Calculated properties

Task: estimate the r2SCAN result for CrB (Cmcm).
Answer: lowest q = 0 optical phonon frequency ν<sub>opt</sub> (minus sign if imaginary) 288.8 cm^-1

Task: estimate the MACE-MPA-0+D3(BJ) (machine-learned potential) result for trigonal CdHgS<sub>2</sub> (P3m1).
Answer: lowest q = 0 optical phonon frequency ν<sub>opt</sub> (minus sign if imaginary) 26.97 cm^-1

Task: estimate the PBEsol result for trigonal Ba<sub>2</sub>O<sub>9</sub>PbTi<sub>3</sub> (P-3m1).
Answer: lowest q = 0 optical phonon frequency ν<sub>opt</sub> (minus sign if imaginary) -166.3 cm^-1, orientationally averaged electronic relative permittivity ε<sub>r</sub>,∞ 7.295, directionally averaged long-wavelength refractive index 2.701 and signed birefringence (n<sub>ε</sub> − n<sub>ω</sub>) -0.010

Task: estimate the PBE+D3(BJ) result for trigonal HfS<sub>4</sub>Zr (P-3m1) (at a pressure of 4 GPa).
Answer: lowest q = 0 optical phonon frequency ν<sub>opt</sub> (minus sign if imaginary) 42.36 cm^-1

Q: What does PBEsol give for tetragonal CHfNNb (P4/mmm) ((001) biaxial strain, ε = +1%)?
A: The lowest q = 0 optical phonon frequency ν<sub>opt</sub> (minus sign if imaginary) is 171.7 cm^-1.

Task: estimate the PBE result for orthorhombic Al<sub>2</sub>N<sub>4</sub>ScY (Pmm2).
Answer: lowest q = 0 optical phonon frequency ν<sub>opt</sub> (minus sign if imaginary) -196.3 cm^-1

Task: estimate the LDA result for trigonal Se<sub>2</sub>Si (P3<sub>1</sub>21).
Answer: lowest q = 0 optical phonon frequency ν<sub>opt</sub> (minus sign if imaginary) 33.66 cm^-1

Q: What does rVV10 give for ottemannite S<sub>3</sub>Sn<sub>2</sub>?
A: The lowest q = 0 optical phonon frequency ν<sub>opt</sub> (minus sign if imaginary) is 29.85 cm^-1.

Q: What does SevenNet-0 (machine-learned potential) give for tetragonal CGa<sub>2</sub>LuNi<sub>2</sub> (I4/mmm)?
A: The lowest q = 0 optical phonon frequency ν<sub>opt</sub> (minus sign if imaginary) is 67.79 cm^-1.

Task: estimate the EAM (force field) result for rhombohedral AgNi (R-3m) (under uniaxial strain of +0.5% in the [0001] direction).
Answer: lowest q = 0 optical phonon frequency ν<sub>opt</sub> (minus sign if imaginary) 92.09 cm^-1

Task: estimate the PBE result for chalcopyrite MgSiN2 (I-42d).
Answer: lowest q = 0 optical phonon frequency ν<sub>opt</sub> (minus sign if imaginary) 290.6 cm^-1 and orientationally averaged electronic relative permittivity ε<sub>r</sub>,∞ 4.451

Q: What does PBE give for tetragonal BrCs<sub>2</sub>H (P4/mmm)?
A: The lowest q = 0 optical phonon frequency ν<sub>opt</sub> (minus sign if imaginary) is 24.16 cm^-1, the orientationally averaged electronic relative permittivity ε<sub>r</sub>,∞ is 3.167, the directionally averaged long-wavelength refractive index is 1.780 and the signed birefringence (n<sub>ε</sub> − n<sub>ω</sub>) is 0.003.